First-principles data

| formula | case | functional | remark | result |
|---|---|---|---|---|
| amorphous In-Zn-O with In:Zn = 1:5 | O atom (bonded to 2 In and 2 Zn; 3.04 Å from the defect) at an O vacancy (charge 0; the missing O was bonded to 4 Zn; nearest metals Zn at 1.6 Å, Zn at 1.8 Å, Zn at 1.8 Å, Zn at 2.2 Å and Zn at 2.7 Å) | HSE06 on r²SCAN geometries | such values missed their lab check; a learned potential made the glass; it may ionize in a larger cell | ¹⁷O QCC (C_Q) 2.53 MHz |
| amorphous indium gallium zinc oxide with an atomic ratio of In:Ga:Zn = 3:2:1 | O atom (bonded to 2 In and 2 Ga; 3.54 Å from the defect) at an O vacancy holding two H (charge 0; as two H on metals; the missing O was bonded to 1 In and 2 Ga; nearest metals Ga at 2.1 Å, In at 2.1 Å, Ga at 2.4 Å, Ga at 3.2 Å and In at 3.7 Å) | r2SCAN | such values missed their lab check; a learned potential made the glass | ¹⁷O QCC (C_Q) 3.26 MHz; quadrupolar asymmetry parameter ηQ 0.31 |
| amorphous indium gallium zinc oxide with an atomic ratio of In:Ga:Zn = 2:3:1 | O atom (bonded to 1 In, 1 Ga and 1 Zn at 1.81 to 2.07 Å), sample 8, generated by quenching, no defect introduced | HSE06 on r²SCAN geometries | such values missed their lab check; a learned potential made the glass | ¹⁷O QCC (C_Q) 4.57 MHz |
| amorphous In-Ga-O with In:Ga = 1:5 | O atom (bonded to 3 Ga; 3.79 Å from the defect) at interstitial H (charge -1; as H on metal; nearest metals Ga at 1.5 Å, Ga at 2.7 Å, Ga at 2.9 Å, In at 3.2 Å and Ga at 3.3 Å) | r2SCAN | such values missed their lab check; a learned potential made the glass; usually not the lowest form at this charge; includes a lasting rearrangement of the glass | ¹⁷O QCC (C_Q) 7.13 MHz; quadrupolar asymmetry parameter ηQ 0.14 |
| amorphous In-Ga-Zn oxide (In:Ga:Zn = 1:3:2) | O atom (bonded to 1 Ga and 3 Zn; 2.90 Å from the defect) at an O vacancy holding one H (charge +1; as H on metal; the missing O was bonded to 2 Ga and 2 Zn; nearest metals Zn at 1.7 Å, Ga at 1.9 Å, Ga at 2.3 Å, Zn at 2.4 Å and Ga at 3.4 Å) | r2SCAN | such values missed their lab check; a learned potential made the glass | ¹⁷O QCC (C_Q) 2.91 MHz; quadrupolar asymmetry parameter ηQ 0.65 |
| amorphous In-Ga-O with In:Ga = 1:2 | O atom (bonded to 1 In and 2 Ga at 1.87 to 2.12 Å), sample 8, generated by quenching, no defect introduced | r2SCAN | such values missed their lab check; a learned potential made the glass | ¹⁷O QCC (C_Q) 5.17 MHz; quadrupolar asymmetry parameter ηQ 0.53 |
| amorphous In-Ga-O with In:Ga = 3:1 | O atom (bonded to 1 In and 2 Ga at 1.85 to 2.19 Å), sample 6, generated by quenching, no defect introduced | r2SCAN | such values missed their lab check; a learned potential made the glass | ¹⁷O QCC (C_Q) 6.42 MHz; quadrupolar asymmetry parameter ηQ 0.31 |
| amorphous In-Ga-Zn oxide (In:Ga:Zn = 4:1:1) | O atom (bonded to 2 In, 1 Ga and 1 Zn; 3.72 Å from the defect) at an O vacancy (charge +2; the missing O was bonded to 4 In; nearest metals In at 2.0 Å, In at 2.3 Å, In at 2.5 Å, In at 2.6 Å and In at 3.1 Å) | HSE06 on r²SCAN geometries | such values missed their lab check; a learned potential made the glass; includes a lasting rearrangement of the glass | ¹⁷O QCC (C_Q) -1.57 MHz |
| amorphous In-Zn-O with In:Zn = 1:2 | O atom (bonded to 3 In and 1 Zn; 2.95 Å from the defect) at an O vacancy (charge 0; the missing O was bonded to 2 In and 2 Zn; nearest metals In at 1.8 Å, Zn at 1.8 Å, Zn at 2.5 Å, In at 2.7 Å and Zn at 3.1 Å) | HSE06 on r²SCAN geometries | such values missed their lab check; a learned potential made the glass | ¹⁷O QCC (C_Q) -1.80 MHz |
| amorphous Ga-Zn-O with Ga:Zn = 5:1 | O atom (bonded to 3 Ga; to 2 Ga and 1 Zn without the defect; 2.23 Å from the defect) at an O vacancy holding two H (charge 0; as two H on metals; the missing O was bonded to 3 Ga; nearest metals Ga at 1.7 Å, Ga at 1.9 Å, Ga at 2.1 Å, Zn at 2.9 Å and Ga at 3.0 Å) | r2SCAN | such values missed their lab check; a learned potential made the glass | ¹⁷O QCC (C_Q) 6.18 MHz; quadrupolar asymmetry parameter ηQ 0.39 |
| amorphous Ga-Zn-O with Ga:Zn = 1:1 | O atom (bonded to 1 Ga and 2 Zn; 3.87 Å from the defect) at interstitial H (charge -1; as a hydroxyl; nearest metals Ga at 2.4 Å, Zn at 2.5 Å, Zn at 2.5 Å, Ga at 2.8 Å and Ga at 3.0 Å) | LAK on r²SCAN geometries | such values missed their lab check; a learned potential made the glass; metals trap two of the electrons | ¹⁷O QCC (C_Q) 4.91 MHz |
| amorphous indium gallium zinc oxide with an atomic ratio of In:Ga:Zn = 10:1:1 | O atom (bonded to 2 In and 1 Ga; to 3 In and 1 Ga without the defect; 2.56 Å from the defect) at an O vacancy (charge +2; the missing O was bonded to 3 In and 1 Ga; nearest metals Ga at 2.2 Å, In at 2.3 Å, In at 2.8 Å and Ga at 3.9 Å) | HSE06 on r²SCAN geometries | such values missed their lab check; a learned potential made the glass; includes a lasting rearrangement of the glass | ¹⁷O QCC (C_Q) 5.30 MHz |